DFT (PBEsol) gives orthorhombic Al5N2PSb2 (Imm2) a theoretical electronic band gap of 0.00 eV. HSE03 gives the (110) face of cubic PdTl2Cl6 (Fm-3m) (13.7-Å-thick slab) (remark: doubtful: it includes the strain energy of another functional's geometry) a surface energy σ of 0.07 J m⁻². DFT-LDA predicts that the (101) face of tetragonal ScTi2Ga4 (I4/mmm) (8.3-Å-thick slab) has an electronic DOS in a window of about ±0.2 eV centered on the Fermi energy of 0.968 states/eV per atom. r2SCAN meta-GGA gives substitutional Pb on the Al site (PbAl) (site 6 of 6) in trigonal Ga2Al6N7P (P3m1) (on 1 of 18 sublattice sites) a unit-cell parameter a of 3.224 Å, a unit-cell parameter c of 21.04 Å, an average distance from the dopant site to its 4 nearest neighbors of 2.423 Å and a ΔV_atom/V_atom of 2.443 %. r²SCAN+rVV10 predicts that a two-dimensional structure of rhombohedral CuP2BiSe6 (R-3) (number of layers: 2) has an EA of 3.98 eV. r2SCAN meta-GGA predicts that trigonal TiMo3Ga2C2 (P3m1) has an electronic DOS in a window of about ±0.4 eV centered on the Fermi energy of 0.465 states/eV per atom. HSE06 hybrid DFT predicts that the (110) face of cubic V2CrMn (Fm-3m) (4.0-Å-thick slab) (remark: doubtful: it includes the strain energy of another functional's geometry) has a surface energy σ of 3.50 J m⁻². HSE06 hybrid DFT gives the (100) face of monoclinic BaAs3 (P21/c) (12.9-Å-thick slab) an EA of 2.25 eV. DFT (PBEsol) gives substitutional Cd on the Zn site (CdZn) (next to 1 Rh, 9 Ti and 4 Zn) in tetragonal Ti3RhZn2 (P4mm) (on 1 of 8 sublattice sites) a substitution energy E_sub of 0.62 eV. PET-OMat-S (machine-learned potential) gives monoclinic Ti3Rh2Pt2 (C2/m) (remark: without LO-TO splitting) a highest Γ-point phonon frequency of 267 1/cm. r2SCAN meta-GGA predicts that substitutional Ge on the Ga site (GeGa) (site 1 of 3) in monoclinic Ca3Ga5 (P21/m) (on 1 of 20 sublattice sites) has an electronic DOS in a window of about ±0.4 eV centered on the Fermi energy of 0.264 states/eV per atom. DFT-LDA predicts that substitutional S on the O site (SO) (2-fold site) in orthorhombic Al5N3O3 (Pmm2) (on 1 of 12 sublattice sites) (remark: doubtful: it includes the strain energy of another functional's geometry) has a substitution energy E_sub of 3.37 eV. r²SCAN+SOC predicts that substitutional Cu on the Au site (CuAu) in trigonal Pt3Au2 (P-3m1) (on 1 of 14 sublattice sites) (remark: doubtful: it includes the strain energy of another functional's geometry) has a substitution energy E_sub of -0.48 eV. HSE06 hybrid DFT predicts that a two-dimensional structure of hexagonal AlB2N3 (P63/mcm) (number of layers: 2) has an EA of 1.43 eV. r2SCAN meta-GGA predicts that a neutral Co-on-Si antisite (next to 4 Co, 2 Ge, 4 Ru and 4 Si) in Ru3Co3Ge2Si4 (Amm2) (36-atom cell) has a largest displacement of a host atom of 0.095 Å. r2SCAN meta-GGA gives a thin (100)-oriented layer of SrScSn (approximately 7 Å thick, indexed in the ordered unit cell, with Mn on the outermost Sc sites) a work function Φ of 3.10 eV. optB86b-vdW predicts that hexagonal ZrNiCuAl (P-6m2) has an electronic DOS in a window of about ±0.4 eV centered on the Fermi energy of 0.597 states/eV per atom. DFT-LDA predicts that substitutional Ta on the Hf site (TaHf) in monoclinic Ba2HfSe4 (P21/m) (on 1 of 4 sublattice sites) (remark: doubtful: it includes the strain energy of another functional's geometry) has a substitution energy E_sub of 2.34 eV. DFT-LDA gives TmS (Fm-3m) a net magnetization of 0.58 μ_B/atom. optPBE-vdW gives triclinic CaCu11Si (P-1) an electronic DOS in a window of about ±0.4 eV centered on the Fermi energy of 0.316 states/eV per atom. HSE12s+SOC gives the (100) surface of Zr2PdH2 (I4/mmm) (7.9 Å film) an electronic DOS in a window of about ±0.2 eV centered on the Fermi energy of 0.660 states/eV per atom. r²SCAN+SOC gives La3YNi8 (Cm) an electronic DOS in a window of about ±0.4 eV centered on the Fermi energy of 0.618 states/eV per atom. SOGGA11 predicts that substitutional W on the Sc site (WSc) in NiAs-type ScTe (P63/mmc) (5.56% W substitution) has an electronic DOS in a window of about ±0.4 eV centered on the Fermi energy of 0.806 states/eV per atom. HSEsol gives the (110) face of tetragonal Hf3Mn2Pd (P4/mmm) (9.0-Å-thick slab) (remark: doubtful: it includes the strain energy of another functional's geometry) a surface energy σ of 1.16 J m⁻². DFT-LDA gives the (100) face of monoclinic Ta4W3Mo4 (C2/m) (14.3-Å-thick slab) an electronic DOS in a window of about ±0.2 eV centered on the Fermi energy of 0.758 states/eV per atom. HSE06 hybrid DFT gives the (11-20) face of rhombohedral Mg2Zn3S4Te (R3m) (7.9-Å-thick slab) an ionization potential of 6.18 eV. DFT (PBEsol) gives substitutional O on the N site (ON) in antiferroelectric NaCN (on 1 of 16 sublattice sites) a substitution energy E_sub of -0.16 eV. vdW-DF2 predicts that substitutional Hf on the In site (Hf_In) (site 2 of 2) in InVO4-I (on 1 of 4 sublattice sites) has a theoretical widest band gap in the vicinity of the Fermi level of 2.640 eV and a theoretical ε(lowest unoccupied) − ε(highest occupied) of 0.033 eV. EAM (force field) predicts that hexagonal PtPd3 (P-6m2) has a volume of 14.7 Å^3/atom. HSE06 hybrid DFT gives a thin (100)-oriented layer of YCo2BGe (film thickness ~7 Å, plane indexed on the ordered lattice) a theoretical electronic band gap of 0.00 eV. r2SCAN meta-GGA gives Sb substituting for Ti in delta′-Ti2N (I41/amd) (1 in 20) an electronic DOS in a window of about ±0.4 eV centered on the Fermi energy of 0.528 states/eV per atom. DFT (PBEsol) gives tetragonal TaVAl6 (P4/mmm) a second-order elastic constant C33 of 283.7 GPa, a second-order elastic constant C44 of 107.9 GPa and an isotropic Poisson ratio (VRH) of 0.183.